w-AlN, substitutional Ag on the Al site (Ag(Al)), charge -1, spin 1/2, about C3v symmetry, nucleus: N with 3 Al at 1.86 to 1.87 Å and 1 Ag at 2.14 Å, with the most spin / r²SCAN on HSE06 geometries (remark: in a test radical the isotropic part was over 25% off the all-electron value) / isotropic ¹⁴N hyperfine coupling a 29.1 MHz / axial ¹⁴N hyperfine coupling b (A∥ = a + 2b) 17.7 MHz
hexagonal BN, B-on-N antisite defect (B(N)), at the measured lattice, charge -1, spin 1/2, about C3v symmetry, nucleus: N with 3 B at 1.44 to 1.45 Å, 3.27 Å from the atom with the most spin, mean of 3 alike / r²SCAN on HSE06 geometries (remark: in a test radical the isotropic part was over 25% off the all-electron value) / isotropic ¹⁴N hyperfine coupling a 4.57 MHz / axial ¹⁴N hyperfine coupling b (A∥ = a + 2b) 1.01 MHz
wurtzite GaN, substitutional Ir on the Ga site (Ir(Ga)), charge 0, spin 1, about Cs symmetry, nucleus: N with 3 Ga at 1.92 to 1.93 Å and 1 Ir at 2.13 Å, 2.13 Å from the atom with the most spin / HSE / isotropic ¹⁴N hyperfine coupling a 17.0 MHz / axial ¹⁴N hyperfine coupling b (A∥ = a + 2b) 3.30 MHz / quadrupole coupling eQVzz/h of ¹⁴N 0.29 MHz / field-gradient asymmetry η 0.73 / net spin on the atom (in its Voronoi cell) 0.194 electrons / net s spin on the atom (in its PAW sphere) 0.013 electrons
ordered Hf₀.₅Zr₀.₅O₂ (Pc, #7), substitutional Al on the Hf site next to substitutional N on the O site (Al(Hf)–N(O)), polar orthorhombic phase, Hf and Zr in alternate (001) planes, charge +1, spin 1/2, on the O site with 2 Hf and 1 Zr at a mean 2.11 Å, about C1 symmetry, nucleus: N with 1 O at 1.40 Å, 1 Al at 1.93 Å and 1 Zr at 2.36 Å, part of the defect and with the most spin / HSE / isotropic ¹⁴N hyperfine coupling a 33.0 MHz / axial ¹⁴N hyperfine coupling b (A∥ = a + 2b) 42.0 MHz / quadrupole coupling eQVzz/h of ¹⁴N -6.70 MHz / field-gradient asymmetry η 0.61 / net spin on the atom (in its Voronoi cell) 0.813 electrons / net s spin on the atom (in its PAW sphere) 0.022 electrons
sinoite (Si₂N₂O), substitutional C on the N site next to substitutional C on the N site (C(N)–C(N)), charge -1, spin 1/2, about C1 symmetry, nucleus: N with 3 Si at 1.71 to 1.75 Å, 5.53 Å from the atom with the most spin / r²SCAN on HSE06 geometries (remark: in a test radical the isotropic part was over 25% off the all-electron value) / isotropic ¹⁴N hyperfine coupling a 5.91 MHz / axial ¹⁴N hyperfine coupling b (A∥ = a + 2b) 0.75 MHz
MgO (Fm3̄m, #225), substitutional Li on the Mg site next to substitutional N on the O site (Li(Mg)–N(O)), charge -1, spin 1/2, about C4v symmetry, nucleus: N with 5 Mg at 2.10 to 2.14 Å and 1 Li at 2.23 Å, part of the defect and with the most spin / DD-PBE0 on HSE06 geometries / isotropic ¹⁴N hyperfine coupling a 14.9 MHz / axial ¹⁴N hyperfine coupling b (A∥ = a + 2b) 36.6 MHz / quadrupole coupling eQVzz/h of ¹⁴N 7.07 MHz / net spin on the atom (in its Voronoi cell) 0.815 electrons
monoclinic ZrO₂, substitutional Hf on the Zr site next to substitutional N on the O site (Hf(Zr)–N(O)), charge +2, spin 1/2, on the O site with 3 Zr at a mean 2.09 Å, about C1 symmetry, nucleus: N with 1 O at 1.38 Å, 1 Zr at 2.16 Å and 1 Hf at 2.24 Å, part of the defect and with the most spin / DD-PBE0 on HSE06 geometries / isotropic ¹⁴N hyperfine coupling a 30.5 MHz / axial ¹⁴N hyperfine coupling b (A∥ = a + 2b) 39.4 MHz / quadrupole coupling eQVzz/h of ¹⁴N -6.77 MHz / net spin on the atom (in its Voronoi cell) 0.765 electrons
β-Si₃N₄, substitutional Hg on the Si site (Hg(Si)), charge -1, spin 1/2, about Cs symmetry, nucleus: N with 2 Si at 1.68 to 1.69 Å and 1 Hg at 2.16 Å, with the most spin / HSE / isotropic ¹⁴N hyperfine coupling a 30.4 MHz / axial ¹⁴N hyperfine coupling b (A∥ = a + 2b) 24.3 MHz / quadrupole coupling eQVzz/h of ¹⁴N 4.81 MHz / field-gradient asymmetry η 0.86 / net spin on the atom (in its Voronoi cell) 0.471 electrons / net s spin on the atom (in its PAW sphere) 0.017 electrons